Simulation summary

c-silicon, substitutional tellurium impurity neighboring a lattice vacancy, charge -1, spin 1/2, about Cs symmetry, nucleus: Te with 3 Si at 2.62 to 2.64 Å, part of the defect, 3.32 Å from the atom with the most spin / r2SCAN on HSE06 geometries (remark: the isotropic part lacks core polarization; in a test radical the isotropic part was over 25% off the all-electron value) / isotropic ¹²⁵Te hyperfine coupling a: -0.39 MHz / axial ¹²⁵Te hyperfine coupling b (A∥ = a + 2b): 7.15 MHz